formula & symmetry & system & functional & result \\
\hline
Bi1 Fe1 O1 & R-3m, #166 & - & DFT-r2SCAN & lattice constant a 3.386 angstrom; unit cell dimension c 32.51 angstrom; ρ 8.671 g cm⁻³; mean NN distance 2.409 angstrom \\
C1 Hf1 N2 Ta3 & Imm2, #44 & - & DFT-PBEsol & formation energy -1.09 eV per atom \\
S7 Se1 Sn3 Ti1 & R3m, #160 & ε_[0001] = -1%, uniaxial & PBEsol+DMFT & max. long-lived d moment (PM state) 0.041 μB; max. d-shell μ$_{inst}$ 1.393 μB \\
O1 Pb2 S1 & Pmma, #51 & using the Ba$_{2}$SO cell parameters & DFT-r2SCAN & calculated band gap E$_{g}$ 0.00 eV \\
Cr1 Mn6 Mo3 V2 & I4mm, #107 & P = 4.5 GPa & DFT-r2SCAN & volumetric change -1.558 % \\
Nb2NiBi & P21/m & - & DFT-HSE06 & lowest optical phonon frequency at Γ (imaginary shown as negative) 51.72 1/cm \\
Au3 Pb1 Sr1 & P4/nmm, #129 & - & DFT-r2SCAN & ρ 11.72 g cm⁻³; mean NN distance 2.911 angstrom; lattice constant a 6.452 angstrom; unit cell dimension c 6.030 angstrom; average distance from the Pb site to its 5 nearest neighbors 2.787 angstrom \\
C$_{8}$H$_{10}$N$_{2}$O$_{3}$ & Cc, #9 & P = 8 GPa & r²SCAN+D4 & calculated band gap E$_{g}$ 2.39 eV \\